Simulation summary

ordered Mg<sub>0.5</sub>Zn<sub>0.5</sub>O in Pmc2<sub>1</sub>, Be on the Zn site (Be<sub>Zn</sub>), chemically ordered alloy; DD-RSH-CAM; shortest Be–O bond length, q = +2: 1.58 Å; displacement of Be from the lattice site in charge state +2: 0.29 Å; shortest Be–O bond length, q = +1: 1.59 Å; displacement of Be from the lattice site in charge state +1: 0.57 Å; shortest Be–O bond length, q = 0: 1.71 Å; displacement of Be from the lattice site in charge state 0: 0.04 Å
zircon-type ZrSiO<sub>4</sub>, Be on the Zr site (Be<sub>Zr</sub>); DFT-HSE06; shortest Be–O bond length, q = -2: 1.56 Å; displacement of Be from the lattice site in charge state -2: 1.14 Å